Ag$_{4}$LaMg$_{8}$ (I4/mmm) was studied in HSE, where its incompressibility equals 51 GPa.

Pb substituting for Tl in TlHgCl3 (Pnma) (1 in 8) was studied in r²SCAN, where its a equals 9.132 Å, its b-axis length equals 4.440 Å, its unit-cell parameter c equals 14.07 Å, its doped-site bond distance d$_{avg}$, averaged over the 8 nearest neighbours equals 3.206 Å and its lattice volume change on a per-atom basis equals -0.020 %.

Within r²SCAN+SOC, a Zn dopant on an Al site (site 1 of 2) in Al$_{3}$Sc$_{4}$N$_{7}$ (C2/m) (on 1 of 9 sublattice sites) is found to have a substitution energy of 3.90 eV.

A neutral Ag antisite on the S site (next to 1 Ag, 2 Cr and 1 Ta) in TaCr$_{3}$Ag$_{2}$S$_{8}$ (R-3m) (28-atom host supercell) was studied in GGA-PBEsol, where its mean radial displacement of the defect's first coordination shell (positive outward) equals 0.281 Å and its largest atomic shift in the host crystal equals 0.531 Å.

Within HSE, the CuCd$_{2}$P$_{2}$O$_{8}$(001) surface (P-1) (19.5-Å-thick slab) is found to have a maximum local spin moment of 0.773 μ_B.

Within MACE-MPA-0 (machine-learned potential), a neutral Cu vacancy in Nb6NiCu (I4/mmm) (32-atom cell, from the pure elements) is found to have a formation enthalpy of 1.58 eV.

the LiGeBiTe$_{3}$(11-20) surface (P3m1) (4.3-Å-thick slab) was studied in HSE, where its surface formation energy equals 0.15 J/m^2.

Within SOGGA, L12 Cu$_{3}$Pt is found to have a density of states within about 0.4 eV of the Fermi energy of 0.503 states/eV per atom.

the HgCd$_{2}$Se$_{2}$Te(11-20) surface (P3m1) (4.4-Å-thick slab) was studied in r²SCAN, where its valence band maximum below the vacuum level equals 5.68 eV.

Within r²SCAN, a neutral missing Sn atom (site 7 of 7) in Sn$_{7}$Ge$_{4}$Si (P3m1) (relative to the pure elements, supercell of 36 atoms) is found to have a formation enthalpy of 2.82 eV.

Within r²SCAN, a Co dopant on a Pd site in AlPd (P2$_{1}$3) (on 1 of 16 sublattice sites) is found to have an a of 4.847 Å, a doped-site bond distance d$_{avg}$, averaged over the 13 nearest neighbours of 2.731 Å and a lattice volume change on a per-atom basis of -1.079 %.

Al$_{2}$La$_{3}$Ge$_{4}$ (C2/m) was studied in DFT-LDA, where its calculated band gap E$_{g}$ equals 0.00 eV.

Within WC, a Ti dopant on a Sc site (site 3 of 3) in ordered Sc$_{0.5}$In$_{0.5}$N (P1) (on 1 of 6 sublattice sites) is found to have a calculated largest E$_{g}$ near the Fermi energy of 1.739 eV and a calculated HOMO-LUMO energy gap ΔE$_{HL}$ of 0.000 eV.

A neutral missing Sr atom in In$_{2}$Zn$_{2}$Mg$_{2}$Sr (R-3m) (49-atom host supercell) was studied in r²SCAN, where its mean radial displacement of the defect's first coordination shell (positive outward) equals -0.015 Å and its largest atomic shift in the host crystal equals 0.120 Å.

Within r²SCAN, the potassium nitrite(010) surface (P2$_{1}$/c) (14.3-Å-thick slab) is found to have a surface formation energy of 0.24 J/m^2.

The (110) surface of Ta3In (P4/mmm) (9.6 Å film) was studied in r²SCAN, where its density of states within about 0.2 eV of the Fermi energy equals 0.765 states/eV per atom.

Within LAK, BaSbAsP (C2) (remark: doubtful: it includes the strain energy of another functional's geometry) is found to have a formation energy from the elements of -0.67 eV atom⁻¹.

Ga$_{2}$Al$_{4}$Sr (Pmm2) was studied in r²SCAN (remark: doubtful: the cell and its end members may not have kept one structure), where its mixing enthalpy with respect to P4/mmm SrGa$_{6}$ and P4/mmm SrAl$_{6}$ equals -33.30 meV atom⁻¹.

Al$_{2}$B$_{2}$PSb$_{3}$ (P1) was studied in GGA-PBEsol (remark: doubtful: it relaxed to a cell whose proportions differ from the given one's by over 8%), where its volume per atom equals 21.0 Å3/atom.

A Bi dopant on a Ca site (next to 5 Br and 1 Cl) in ordered CaBr$_{1.5}$Cl$_{0.5}$ (Pm) (on 1 of 8 sublattice sites) was studied in r²SCAN, where its total spin moment per cell equals 0.998 μ_B and its maximum local spin moment equals 0.443 μ_B.

Ti$_{3}$HfAs$_{2}$P$_{2}$ (P3m1) was studied in PET-MAD-S 1.6 (machine-learned potential), where its isotropic shear modulus μ (Hill approximation) equals 84.07 GPa, its VRH-averaged elastic modulus E equals 206.1 GPa, its second-order elastic constant C$_{11}$ equals 214.0 GPa, its second-order elastic constant C$_{12}$ equals 71.71 GPa, its second-order elastic constant C$_{13}$ equals 88.49 GPa and its second-order elastic constant C$_{33}$ equals 201.4 GPa.

Within r²SCAN+SOC, the Au$_{6}$La$_{5}$Sr(010) surface (Cmmm) (7.9-Å-thick slab) (remark: doubtful: it includes the strain energy of another functional's geometry) is found to have a surface formation energy of 0.84 J/m^2.

Within HSE, the ScNaK$_{2}$F$_{6}$(100) surface (I4/m) (8.9-Å-thick slab) is found to have a calculated band gap E$_{g}$ of 6.78 eV.

Within r²SCAN+D3(BJ), the neutral La self-interstitial in AgLaOSe (P4/nmm) (32-atom host supercell) is found to have a total spin moment per cell of 1 μ_B and a maximum local spin moment of 0.130 μ_B.

An Al dopant on a B site (site 3 of 3) in BeB$_{2}$C$_{2}$ (Pmmn) (on 1 of 16 sublattice sites) was studied in DFT-LDA (remark: doubtful: it includes the strain energy of another functional's geometry), where its substitution energy equals 3.79 eV.

Within N12, the Sn$_{6}$Co$_{4}$Mg(001) surface (I-42m) (14.0-Å-thick slab) (remark: doubtful: it includes the strain energy of another functional's geometry) is found to have a surface formation energy of 1.32 J/m^2.

Within DFT-LDA, a neutral Se vacancy (site 2 of 2) in Pt3SSe2Te3 (Cm) (27-atom cell, from the pure elements) (remark: doubtful: it includes the strain energy of another functional's geometry) is found to have a formation enthalpy of 2.25 eV.

A neutral missing Y atom (next to 3 Au and 4 Zn) in ZnAu$_{3}$Y$_{4}$ (Pmm2) (relative to the pure elements, supercell of 32 atoms) was studied in GGA-PBEsol, where its formation enthalpy equals 2.69 eV.

Within LAK, W$_{2}$Ir$_{2}$PO$_{9}$ (Cm) (far configuration) is found to have a density of states within about 0.4 eV of the Fermi energy of 0.308 states/eV per atom.

Ni$_{4}$Co$_{4}$Fe (I4/mmm) was studied in PET-OMat-S (machine-learned potential), where its minimum optical phonon frequency ω$_{min}$ at the Γ point (imaginary modes negative) equals 164.0 cm^-1.

A neutral missing B atom (site 1 of 3) in Ti$_{2}$B$_{3}$ (Cmcm) (50-atom host supercell) was studied in r²SCAN, where its density of states within about 0.4 eV of the Fermi energy equals 0.342 states/eV per atom.

N substituting for C in V3Al2C (P4132) (1 in 4) was studied in DFT-LDA (remark: doubtful: it includes the strain energy of another functional's geometry), where its substitution energy equals -2.61 eV.